DFT results

Formula & System & Method & Remark & Minimum Ru–Ru bond length [Å] & Maximum Ru–Ru bond length [Å] & Surface–adsorbate Ru–Cl bond length [Å] \\
\hline
Ru(0001) slab with an ordered (2×2) overlayer of O adatoms in threefold hcp positions (¼ monolayer) & surface Ru atom (bonded to 9 Ru, and to Cl of the adsorbate; 1.2 Å below the adsorbate-free surface's top heavy atom; one of 2 alike) beside intact adsorbed InCl3, surface coverage 0.99 nm⁻² & r2SCAN+rVV10 & partly dissociated, with a bond stretched by over 18%; at best metastable, as a reacted form is lower & 2.58 & 2.72 & 2.39 \\